Formula & Symmetry & Case & Method & Remark & Result \\
\hline
CsZn4P2As & P4/mmm & Va_As^0 defect, 32-atom cell & r²SCAN & - & average outward movement of the atoms coordinating the defect site -0.232 angstrom; largest displacement magnitude among host-lattice atoms 0.253 angstrom \\
CdZn2S2Se(10-10) surface & P6_3mc & 3.4 Å film & vdW-DF3-opt2 & doubtful: it includes the strain energy of another functional's geometry & E_surf 0.39 J m⁻² \\
TaNb3W2C3 & P3m1 & neutral W-on-Nb antisite (site 3 of 3), 36-atom cell & r²SCAN & - & DOS within ~0.4 eV of EF 0.364 states/eV per atom \\
fluorite-type AuIn2 & - & Ag_In defect, 12.5% Ag & MVS & - & DOS within ~0.4 eV of EF 0.354 states/eV per atom \\
CrFe4Rh & F-43m & - & PBEsol+DMFT & - & largest paramagnetic-state d-shell local moment at long times 1.389 μB; highest instantaneous on-site magnetic moment of the d electrons 2.625 μB \\
AuSnSb2 & Cmmm & (100) surface, 5.9 Å film & PBEsol & - & E_surf 0.37 J m⁻² \\
HfZrMoZn & P4mm & Nb_Zr defect, 1 in 8 & HSE06 & - & DOS within ~0.4 eV of EF 0.685 states/eV per atom \\
SrAuZn3(100) surface & I4mm & 4.3 Å film & PBEsol & doubtful & electron work function 3.24 eV \\
Ru2Pt3(10-11) surface & R-3m & 7.0 Å film & v2-sregTM & - & DOS within ~0.2 eV of EF 1.262 states/eV per atom \\
La5Ru2Zn & Fmmm & - & HSE06 & - & DOS within ~0.4 eV of EF 0.789 states/eV per atom \\
BiSbSe3 & - & free-standing 2D crystal & HSE06@PBE & - & calculated bandgap 1.13 eV \\
Au3Sn4 & - & (100) film, about 8 Å thick (on the ordered crystal's own axes) & MVS & - & DOS within ~0.2 eV of EF 0.478 states/eV per atom \\
Ge3As2P & C2/m & Li_i^0 defect, 36-atom cell, from the pure elements & rVV10 & - & formation energy E_f -0.51 eV \\
TiCoPtGa & R3m & - & r²SCAN & - & DOS within ~0.4 eV of EF 0.227 states/eV per atom; maximum local spin moment 1.698 μB \\
Sr2MgPd4Si3 & P-4m2 & Ge_Si defect (4-fold site), 1 in 12 & optB88-vdW & - & DOS within ~0.4 eV of EF 0.519 states/eV per atom \\
U3Si & I4/mcm & (101) surface, 4.8 Å film & r²SCAN & - & ⟨dNN⟩ 2.663 angstrom; z_max − z_min of the slab's atomic positions 2.954 angstrom; min. internuclear distance 2.565 angstrom \\